Calculated properties

When Na2ZnS2 (space group P-4m2) is calculated with hybrid DFT (HSE06), the net moment is 0.00 μB per atom.
We ran r2SCAN+U on Nd3Fe4O12 (space group Pm) (remark: 4f moments left out) and found that its net moment is 0.00 μB per atom.
We ran r2SCAN+rVV10 on ClF3 (space group Pnma) and found that its net moment is 0.00 μB per atom.
We ran DFT (r2SCAN) on WNi4Be (space group C2/m) and found that its net moment is 0.00 μB per atom.